First-principles data

CpMo(CO)3H/purge/O<sub>2</sub>/purge recipe for thermal ALD of Mo on Mo(110), doses: 10 Pa for 2 s then 100 Pa for 10 s, with 5 s purges; a mean-field microkinetic model on rev-vdW-DF2 (worse than guessing on published processes) (remark: this model missed its lab check; the model has no sink for the precursor's carbon, so any that stays limits growth; saturation is unsure, as dense layers rebuild the surface; self-limited growth, with solid MoO2 favoured); net growth per cycle of molybdenum at a deposition temperature of 300 °C 5.9 atoms/nm²